| compound | space group | functional | result |
|---|---|---|---|
| Cr1 Ge3 Nd1 | #194 | r2SCAN | Ge quadrupolar coupling constant CQ (absolute value) 9.05 MHz; frequency of the uppermost Ge NQR line 1.51 MHz |
| As2 Cd1 Eu1 Mg1 | #156 | HSE06 | calculated bandgap 0.8 eV |
| Ga1 Sc1 Zn11 | #12 | r2SCAN | elastic constant C11 137 GPa; elastic constant C12 59.7 GPa; elastic constant C13 66.4 GPa; elastic constant C22 167 GPa; elastic constant C23 66.8 GPa; elastic constant C33 163 GPa |
| ScTi2V | P4/mmm | r2SCAN | electronic DOS at the Fermi energy 0.80 per eV per atom |
| Cd1 F5 Sc1 | #15 | r2SCAN | electron mass in a direction 6° away from the perpendicular to the b–c plane 0.63 m_e; conduction-band effective mass at 6° from the c axis 0.66 m_e; electron effective mass along b 0.70 m_e |
| Au2 Ba3 In1 | #123 | r2SCAN | mean net atomic charge of Ba from Bader analysis 1.19 e; mean net atomic charge of Au from Bader analysis -1.22 e; mean net atomic charge of In from Bader analysis -1.12 e |
| Ag2 Ca1 Sr2 | #127 | r2SCAN | reflectivity at 450 nm 61 %; reflectivity at 550 nm 63 %; reflectivity at 633 nm 72 %; reflectivity at 650 nm 73 % |
| Mo5 Nb5 V2 | #12 | r2SCAN | interband part of Im ε(ω) at a photon energy of 0.5 eV 116; interband part of Im ε(ω) at a photon energy of 0.75 eV 66; interband part of Im ε(ω) at a photon energy of 1 eV 40; interband part of Im ε(ω) at a photon energy of 1.25 eV 32; interband part of Im ε(ω) at a photon energy of 1.5 eV 28; interband part of Im ε(ω) at a photon energy of 2 eV 27 |
| Mg5 Zr1 | #12 | r2SCAN | interband part of Im ε(ω) at a photon energy of 0.5 eV 98; interband part of Im ε(ω) at a photon energy of 0.75 eV 55; interband part of Im ε(ω) at a photon energy of 1 eV 45; interband part of Im ε(ω) at a photon energy of 1.25 eV 35; interband part of Im ε(ω) at a photon energy of 1.5 eV 32; interband part of Im ε(ω) at a photon energy of 2 eV 23 |
| TiNi2Pd | P4/mmm | r2SCAN | enthalpy of formation -0.5 eV/atom |
| YZr2Sn | Cmcm | r2SCAN | ħω_p 1.86 eV; square root of the mean-square Fermi velocity 2.83 ×10⁵ m/s; electrical resistivity times electron MFP 44.4 ×10⁻¹⁶ Ω m²; ωp,min 0.87 eV; largest intraband plasma frequency 2.52 eV; ρλ along the most favorable axis 25.8 ×10⁻¹⁶ Ω m² |
| Co3 Ge1 Zr2 | #194 | r2SCAN | EFG tensor eigenvalue Vzz for Zr 2.69 ×10²¹ V/m²; EFG asymmetry (Zr) 0.08; Zr quadrupolar coupling constant CQ (absolute value) 11.4 MHz; frequency of the uppermost Zr NQR line 3.43 MHz; EFG tensor eigenvalue Vzz for Co 1.81 ×10²¹ V/m²; EFG asymmetry (Co) 0.48 |
| Bi1 O4 Sr2 | #55 | r2SCAN | average Bader volume of Sr 17.0 Å3; average Bader volume of Bi 16.2 Å3; average Bader volume of O 15.8 Å3 |
| Ge3 In1 Y4 | #25 | r2SCAN | average Bader volume of Y 17.5 Å3; average Bader volume of In 32.0 Å3; average Bader volume of Ge 30.2 Å3 |
| B3 Ca4 Ho1 O10 | #8 | r2SCAN | conduction-band effective mass 0.66 m_e |
| Rh3PtGa4 | I4/mmm | r2SCAN | calculated bandgap 0.0 eV |
| Co5Ir | C2/m | r2SCAN | elastic constant C46 -3.6 GPa |
| alpha-BaV2(P2O7)2 | - | HSE06 | calculated bandgap 3.2 eV |
| Hg5 O10 Re2 | #14 | r2SCAN+rVV10 shifted to the HSE06 gap | refractive index in the long-wavelength limit 2.28; ion-clamped dielectric constant 5.19; n(589 nm) 2.42; long-wavelength refractive-index anisotropy 0.246; birefringence Δn at 589 nm 0.334; E_onset (direct absorption, α = 1/μm) 2.68 eV |
| As1 Ba1 Ni2 P1 | #107 | r2SCAN | absorption cross section per particle volume (C_abs/V) for a small sphere immersed in water, 400 to 700 nm 24 μm²/μm³; absorption cross section per particle volume (C_abs/V) for a small sphere immersed in water, 700 to 1350 nm 13 μm²/μm³ |
| Th5Sn4 | P63/mcm | r2SCAN | Fermi-level DOS projected onto Th 6d orbitals (per eV per Th atom) 0.72; Fermi-level DOS projected onto Th 5f orbitals (per eV per Th atom) 0.22; Fermi-level DOS projected onto Sn 5s orbitals (per eV per Sn atom) 0.011; Fermi-level DOS projected onto Sn 5p orbitals (per eV per Sn atom) 0.25 |
| Bi1 Ga1 O4 Sr1 | #63 | r2SCAN | elastic constant C11 109 GPa; elastic constant C12 25.8 GPa; elastic constant C13 56.5 GPa; elastic constant C22 159 GPa; elastic constant C23 85.9 GPa; elastic constant C33 222 GPa |
| La2 O2 Sb2 Ti1 Zn1 | #115 | r2SCAN | volume per atom 22 Å3/atom |
| Br6 Hg1 K1 Mn1 | #163 | r2SCAN+U+rVV10 | local magnetic moment on Mn 4.23 μ_B; local magnetic moment on Br -0.06 μ_B |